{"compound": "La4SeS3O4", "space_group": "Cm", "method": "r²SCAN", "remark": "doubtful", "hole mass (harmonic mean over directions) [m_e]": 0.843}
{"compound": "Al2In3PSb4", "space_group": "No. 5", "system": "(001) in-plane biaxial strain of +3%", "method": "SCAN", "remark": "doubtful: the gap is so narrow that the bands may be inverted", "hole mass (harmonic mean over directions) [m_e]": 0.054}